Computed values

TM run on Pt₂AgAu₅ in I4/mmm, No. 139, uniaxially strained by -3% along [110] finished: DOS within ~0.2 eV of E_F = 0.405 states/eV per atom, ΔE vs. the undeformed cell = 2.128 meV/atom, uniaxial stress (tension positive) = -1.426 GPa
DFT (r2SCAN) run on Y₃PtZn₃Si₂ in P6̄2m, No. 189 finished: DOS within ~0.2 eV of E_F = 0.391 states/eV per atom
HISS run on MgRhCuGa in Pmmm, No. 47 (remark: doubtful: it relaxed to a cell whose proportions differ from the given one's by over 8%) finished: DOS within ~0.2 eV of E_F = 0.289 states/eV per atom, average electron speed at the Fermi level = 9.229 10⁵ m/s
hybrid DFT (HSE06) run on ordered W₁.₅Mo₁.₅Rh in P4̄m2, No. 115 (remark: doubtful) finished: DOS within ~0.2 eV of E_F = 0.794 states/eV per atom
DFT (r2SCAN) run on AgCuAl₃ in I4mm, No. 107 finished: DOS within ~0.2 eV of E_F = 0.320 states/eV per atom
DFT (r2SCAN) run on LaGaSiN in P4/nmm, No. 129 finished: DOS within ~0.2 eV of E_F = 0.352 states/eV per atom
DFT (r2SCAN) run on Hf6NiGe2 in P-62m finished: DOS within ~0.2 eV of E_F = 0.801 states/eV per atom
hybrid DFT (HSE06) run on VIr3 in Pm-3m, at 9 GPa finished: DOS within ~0.2 eV of E_F = 0.339 states/eV per atom, average electron speed at the Fermi level = 6.654 10⁵ m/s
DFT-PBEsol run on InAuNiSn in P3m1 finished: DOS within ~0.2 eV of E_F = 0.500 states/eV per atom, average electron speed at the Fermi level = 7.635 10⁵ m/s, Hill shear modulus = 35.83 GPa, polycrystalline Young's modulus (Hill) = 96.90 GPa, second-order elastic constant C11 = 139.3 GPa, second-order elastic constant C12 = 92.58 GPa
OFR2 run on TiNbRu₆ in P4/mmm, No. 123 finished: DOS within ~0.2 eV of E_F = 1.179 states/eV per atom
BEEF-vdW run on Sc2O in P63mc finished: DOS within ~0.2 eV of E_F = 0.996 states/eV per atom
HSEsol run on CoNi3Pd2 in P3m1, on the lattice of CoNi3Cu2 finished: DOS within ~0.2 eV of E_F = 0.480 states/eV per atom, spin polarization near E_F = -47.39 %, highest spin moment of any atom = 1.972 μB
DFT (r2SCAN) run on Ta3Ni in P4/mmm finished: DOS within ~0.2 eV of E_F = 0.945 states/eV per atom, average electron speed at the Fermi level = 3.891 10⁵ m/s
DFT (LDA) run on LaNiAl4Ge2 in R-3m finished: DOS within ~0.2 eV of E_F = 0.239 states/eV per atom
vdW-DF3-opt2 run on OsOI2 in Immm finished: DOS within ~0.2 eV of E_F = 0.382 states/eV per atom, average electron speed at the Fermi level = 5.801 10⁵ m/s
TM run on ScIr₂In in Fm3̄m, No. 225, constrained to the ScNi₂In lattice finished: DOS within ~0.2 eV of E_F = 0.115 states/eV per atom